compound & case & method & share of the mode's kinetic energy (on the defect's N) & share of the mode's kinetic energy (on a Si 1.86 Å from the defect's N, the highest in share of 3 such) & share of the mode's kinetic energy (on a Si 1.86 Å from the defect's N, the 2nd highest in share of 3 such) & share of the mode's kinetic energy (on a Si 1.86 Å from the defect's N, the 3rd highest in share of 3 such) \\
\hline
Si (silicon) & nitrogen–zinc complex (NSi–ZnSi), charge -1, C3v symmetry, local vibrational mode: the only one, 2-fold degenerate & r²SCAN & 0.78 & 0.07 & 0.07 & 0.07 \\